Simulation summary

MgTaRh2 in P4/mmm, (110) surface, 6.4 Å film | HSE06 | electronic density of states near the Fermi level (within about 0.2 eV): 0.585 states/eV per atom
Zr2Pt3NiSi4 in P-4m2 | HSE06 | electronic density of states near the Fermi level (within about 0.4 eV): 0.241 states/eV per atom
TeSe2, two-dimensional (2D) nanosheet | HSEsol | valence band maximum below the vacuum level: 5.76 eV
CaMgIn in P4/nmm | r²SCAN | lattice parameter a: 4.498 Å | unit-cell parameter c: 8.270 Å | theoretical density: 3.558 g cm⁻³ | average nearest-neighbor distance: 3.113 Å | shortest interatomic contact: 3.025 Å
ZrPd2In, (110) thin film, thickness ~9 Å, Cd replacing the outermost In atoms | PBEsol | average nearest-neighbor distance: 2.725 Å | thickness between the outermost atoms: 7.010 Å | nearest-neighbor distance between a substituted site and the rest of the film: 2.865 Å
W4Sn2TeS7Se4 in P1, two solute atoms near each other | optB88-vdW (remark: doubtful: it includes the strain energy of another functional's geometry) | defect pairing energy (negative when pairing is favourable): 0.656 eV
Al4NP3 in Cm | PBEsol | calculated widest band gap in the vicinity of the Fermi level: 0.477 eV | calculated ε(lowest unoccupied) − ε(highest occupied): 0.477 eV
K4Ta3NbO12 in Im-3m | DD-r²SCANH | calculated widest band gap in the vicinity of the Fermi level: 3.950 eV | calculated ε(lowest unoccupied) − ε(highest occupied): 3.950 eV
Fe2MnSnN in P4/mmm, Cu_Fe defect, 1-in-12 replacement | r²SCAN (remark: doubtful) | energy of substitution: 0.30 eV
Sr2PdCuAs2(11-20) in P-6m2, 8.4 Å thin film | HSEsol | calculated band gap: 0.00 eV
Ba2MgAg3Zn4 in P-4m2 | MGGAC | electronic density of states near the Fermi level (within about 0.4 eV): 0.568 states/eV per atom
VWFe2 in P4/mmm, (110) surface, 3.9 Å film | r²SCAN (remark: doubtful) | total magnetic moment per atom: 0.54 μB per atom
Ta2NbVO10 in Pm | HSE06 | E_form: -2.68 eV/atom
Ag2AsS3(0 1 0) in Imm2, 22.8 Å thin film | TASK | electron work function: 5.49 eV
Cr2Ni13 in P-1 | PBEsol | electronic density of states near the Fermi level (within about 0.4 eV): 1.569 states/eV per atom
Ra2SrPtO6 in Fm-3m, cubic, Y incorporated on the Ra sublattice, 1 in 8 | optB86b-vdW | electronic density of states near the Fermi level (within about 0.4 eV): 0.631 states/eV per atom